Computed values

CoFeB [Ima2], +1.6% biaxial strain in the (001) plane, other dimensions held by PBEsol => density of states within about 0.2 eV of the Fermi level 0.718 states/eV per atom, spin polarisation near the Fermi level -24.49 %, largest spin moment on one atom 2.031 μB, mean in-plane stress, positive in tension 9.242 GPa
orthorhombic Ge2O5Zn [Cmcm] by rigid-ion Morse (force field) => shear modulus (Hill average) 89.54 GPa, Young's modulus (Hill average) 232.3 GPa, Poisson's ratio (Hill average) 0.297, longitudinal speed of sound in a polycrystal 7.399 km/s, transverse speed of sound in a polycrystal 3.973 km/s, elastic Debye temperature 600.6 K